DFT results

Task: estimate the GFN1-xTB (tight binding) result for AlGa₃As₃Sb in P3m1, trigonal.
Answer: min. optical phonon freq. at Γ (imag. as negative) 18.77 cm^-1

Task: estimate the DFT-PBEsol result for a sheet of TaWS4 (+3% biaxial strain in its plane).
Answer: min. optical phonon freq. at Γ (imag. as negative) 109.1 cm^-1

Task: estimate the CHGNet 0.3.0 (machine-learned potential) result for WPbO₅ in I4mm, tetragonal.
Answer: min. optical phonon freq. at Γ (imag. as negative) -108.0 cm^-1

Task: estimate the MACE-MPA-0 (machine-learned potential) result for CrWRuN₃ in P3m1, trigonal.
Answer: min. optical phonon freq. at Γ (imag. as negative) -31.38 cm^-1

Task: estimate the DFT-PBE result for AlYO₃ in I4/mcm, tetragonal.
Answer: min. optical phonon freq. at Γ (imag. as negative) -180.7 cm^-1

Q: What does PET-MAD-S 1.6 (machine-learned potential) give for rock-salt HfC in Fm3̄m, cubic (uniaxial [001] strain of +2%)?
A: The min. optical phonon freq. at Γ (imag. as negative) is 347.7 cm^-1.

Task: estimate the EAM (force field) result for Al₃Co₂ in R3̄m, rhombohedral (remark: doubtful: it relaxed to a cell whose proportions differ from the given one's by over 8%).
Answer: min. optical phonon freq. at Γ (imag. as negative) 70.97 cm^-1

Task: estimate the DFT (LDA) result for Al₂PAs in Pmn2₁, orthorhombic.
Answer: min. optical phonon freq. at Γ (imag. as negative) 87.88 cm^-1

Q: What does rVV10 give for Al2B2N3Sb in P-6m2?
A: The min. optical phonon freq. at Γ (imag. as negative) is -414.0 cm^-1.

Task: estimate the PET-MAD-S 1.6 (machine-learned potential) result for Mg₂NaRbF₆ in P4/mmm, tetragonal.
Answer: min. optical phonon freq. at Γ (imag. as negative) -50.59 cm^-1

Task: estimate the DFT-PBEsol result for ScGa₂InN₄ in P3m1, trigonal (uniaxial [0001] strain of -1%).
Answer: min. optical phonon freq. at Γ (imag. as negative) 76.66 cm^-1

Q: What does PET-MAD-S 1.6 (machine-learned potential) give for B₅P₄Sb in Imm2, orthorhombic?
A: The min. optical phonon freq. at Γ (imag. as negative) is 146.3 cm^-1.

Task: estimate the PET-OMat-S (machine-learned potential) result for Pt₂Pd₃Ge₂V₃ in P3m1, trigonal.
Answer: min. optical phonon freq. at Γ (imag. as negative) 41.63 cm^-1

Task: estimate the DFT-PBE result for TiO2 in P6222 (remark: doubtful).
Answer: min. optical phonon freq. at Γ (imag. as negative) 11.25 cm^-1

Task: estimate the DFT-PBE result for ZrSrO₂Te in P4/mmm, tetragonal.
Answer: min. optical phonon freq. at Γ (imag. as negative) -194.7 cm^-1

Q: What does PBE+D3(BJ) give for In₄AsSb₃ in P4̄m2, tetragonal (at 3 GPa)?
A: The min. optical phonon freq. at Γ (imag. as negative) is 22.16 cm^-1.

Q: What does MACE-MPA-0 (machine-learned potential) give for GaBiAg₂O₄ in P3̄m1, trigonal?
A: The min. optical phonon freq. at Γ (imag. as negative) is 28.80 cm^-1.

Q: What does EAM (force field) give for PbAl₂ in P3̄m1, trigonal?
A: The min. optical phonon freq. at Γ (imag. as negative) is 58.06 cm^-1.

Q: What does DFT-PBEsol give for ScY in P6̄m2, hexagonal (biaxial ε∥ = -1.2%, (0001) plane)?
A: The min. optical phonon freq. at Γ (imag. as negative) is 110.2 cm^-1.

Q: What does MACE-MPA-0 (machine-learned potential) give for AlGa₄P₅ in I4̄, tetragonal?
A: The min. optical phonon freq. at Γ (imag. as negative) is 104.3 cm^-1.

Q: What does MACE-MPA-0 (machine-learned potential) give for breithauptite (NiSb) in P6₃/mmc, hexagonal (uniaxial [0001] strain of -1%)?
A: The min. optical phonon freq. at Γ (imag. as negative) is 122.2 cm^-1.

Q: What does PET-OMAD-S (machine-learned potential) give for WTiO₅ in Pmc2₁, orthorhombic?
A: The min. optical phonon freq. at Γ (imag. as negative) is 47.19 cm^-1.

Q: What does DFT-PBEsol give for Cu₃PS₂Se₂ in C2, monoclinic (sheared by +6.75% between the [100] and [010] axes)?
A: The min. optical phonon freq. at Γ (imag. as negative) is 56.08 cm^-1.

Task: estimate the DFT-PBEsol result for PbFCl-type ZrOS (uniaxial [110] strain of +2%).
Answer: min. optical phonon freq. at Γ (imag. as negative) 164.9 cm^-1

Q: What does PET-OMat-S (machine-learned potential) give for ZnSiH6 in Imma?
A: The min. optical phonon freq. at Γ (imag. as negative) is 56.65 cm^-1.

Q: What does DFT (LDA) give for AlIn₂AsSb₂ in P3m1, trigonal (biaxial ε∥ = +1%, (0001) plane)?
A: The min. optical phonon freq. at Γ (imag. as negative) is 36.10 cm^-1.

Q: What does MACE-MPA-0 (machine-learned potential) give for AgNiCuAl in P4mm?
A: The min. optical phonon freq. at Γ (imag. as negative) is 114.9 cm^-1.

Task: estimate the DFT-PBE result for InBN₂ in P4̄m2, tetragonal (+1.5% [110] uniaxial strain, lateral dimensions fixed).
Answer: min. optical phonon freq. at Γ (imag. as negative) 238.1 cm^-1

Q: What does PET-OMAD-S (machine-learned potential) give for Ga₃InSb₄ in R3m, rhombohedral (using the InAl₃Sb₄ cell parameters)?
A: The min. optical phonon freq. at Γ (imag. as negative) is 29.72 cm^-1.

Q: What does DFT-PBE give for corundum-type In₂O₃ in R3̄c, rhombohedral (biaxial ε∥ = +2%, (0001) plane)?
A: The min. optical phonon freq. at Γ (imag. as negative) is 114.5 cm^-1.

Q: What does MEAM (force field) give for Ni₉Fe₂Mn in Cmmm, orthorhombic?
A: The min. optical phonon freq. at Γ (imag. as negative) is 115.0 cm^-1.

Q: What does DFT (LDA) give for Al₂AsN in P4/mmm, tetragonal (-4.5% [100] uniaxial strain, lateral dimensions fixed)?
A: The min. optical phonon freq. at Γ (imag. as negative) is -331.1 cm^-1.